DFT results

Calculations on tetragonal La5InS8 (I-4) with hybrid DFT (HSE06) yield a computed minimum vertical gap between the valence and conduction bands of 1.88 eV and a computed E_gap with SO coupling of 1.44 eV.
With r2SCAN+rVV10, we obtain for Lu2GeBr2 (R-3m) an average Bader charge of Lu of 1.78 e, an average Bader charge of Ge of -2.06 e and an average Bader charge of Br of -0.75 e.
Calculations on orthorhombic La2NiGaSe5 (Cmc2_1) with DFT (r2SCAN) yield an average Bader charge of La of 1.80 e, an average Bader charge of Ni of 0.28 e, an average Bader charge of Ga of 1.07 e and an average Bader charge of Se of -0.99 e.
With DFT (r2SCAN), we obtain for tetragonal SrIr4SnP2 (P4/mmm) a P 3p PDOS per atom integrated over occupied states of 3.6 and a mean energy of the filled phosphorus 3p states measured from the Fermi level of -5.16 eV.
With hybrid DFT (HSE06), we obtain for monoclinic AcPuN2I (P2_1/m) a computed band gap of 1.87 eV.
Calculations on YRh2B2 (Fddd) with DFT (r2SCAN) yield a real part of the dielectric constant at a wavelength of 633 nm of 6.9 and an imaginary part of the dielectric function at 633 nm of 12.
With DFT (r2SCAN), we obtain for orthorhombic Sr4AlTaO8 (Cmmm) a mean atomic volume of 13.5 Å³/atom.
Calculations on monoclinic RbCuScSe3 (P2_1/m) with r2SCAN+rVV10 yield an average Bader charge of Rb of 0.81 e, an average Bader charge of Cu of 0.42 e, an average Bader charge of Sc of 1.78 e and an average Bader charge of Se of -1.00 e.
With r2SCAN+U, we obtain for orthorhombic LiU3O8 (Amm2) a largest on-site spin moment (sphere-integrated) of 0.91 Bohr magnetons.
Calculations on TiMoZn4 (F-43m) with DFT (r2SCAN) yield a real part of the dielectric constant at a wavelength of 633 nm of 2.0 and an imaginary part of the dielectric function at 633 nm of 26.
With DFT (r2SCAN), we obtain for orthorhombic La4AsN2 (Cmcm) an ω_p of 2.38 eV, a √⟨v_F²⟩ of 3.22 ×10⁵ m/s, a ρ_0λ product of 29.6 ×10⁻¹⁶ Ω m², a minimum plasma energy ħω_p of 1.63 eV, a maximum plasma frequency of 3.12 eV and a resistivity–mean free path product along the best axis of 18.6 ×10⁻¹⁶ Ω m².
With hybrid DFT (HSE06), we obtain for trigonal HfZr2C3 (P-3m1) a computed band gap of 0.00 eV.
With DFT (r2SCAN), we obtain for hexagonal CaIn2P2 (P6_3/mmc) an abs(C_Q) for In of 191 MHz, a highest pure quadrupole resonance frequency of indium of 31.9 MHz, an electric field gradient (EFG) V_zz at phosphorus nuclei of -2.33 ×10²¹ V/m² and an asymmetry parameter of the electric field gradient at P of 0.00.
Calculations on CsCl-type YbIr with DFT (r2SCAN) yield an Yb 5d PDOS per atom integrated over occupied states of 2.2, a mean energy of the filled ytterbium 5d states measured from the Fermi level of -2.78 eV, an Yb 4f PDOS per atom integrated over occupied states of 13.4, a mean energy of the filled ytterbium 4f states measured from the Fermi level of -1.35 eV, an Ir 5d PDOS per atom integrated over occupied states of 8.0 and a mean energy of the filled iridium 5d states measured from the Fermi level of -2.28 eV.
With DFT (r2SCAN), we obtain for tetragonal Ca2Pt3Al4Ge (P-4m2) a D(E_F) of 0.42 per eV per atom.
Calculations on Y2Ni2Zn (Immm) with DFT (r2SCAN) yield an Y 4d PDOS per atom integrated over occupied states of 2.3, a mean energy of the filled yttrium 4d states measured from the Fermi level of -2.17 eV, a Ni 3d PDOS per atom integrated over occupied states of 8.9, a mean energy of the filled nickel 3d states measured from the Fermi level of -1.99 eV, a Zn 3d PDOS per atom integrated over occupied states of 9.9 and a mean energy of the filled zinc 3d states measured from the Fermi level of -7.28 eV.